DFT results

At the transition-state theory on rev-vdW-DF2//r2SCAN+rVV10 (no better than guessing on published processes) level, the initial uptake of (cyclopentadienyl)tris(dimethylamido)hafnium after the inhibitor 1,3-dimethylimidazol-2-ylidene (100 Pa; a layer with a one-molecule gap in each cell wherever it stays, which leaves SiO2 with none) on pristine W(110) compared to a-SiO2 with a surface OH density of 4.1 per nm² (precursor at 10 Pa) (remark: this method missed its lab check on sticking probabilities; first steps on ideal surfaces, not a film's selectivity; one patch of a glass that a learned potential made; the slab has a lower form; this approach missed its lab check on selectivity; uptake on SiO2 may be too high; uptake on W(110) is rough) shows a log10 of the W(110)/SiO2 uptake rate ratio at 150 °C of -5.1, a log10 of the W(110)/SiO2 uptake rate ratio at 250 °C of -6.2 and a log10 of the W(110)/SiO2 uptake rate ratio at 350 °C of -6.9.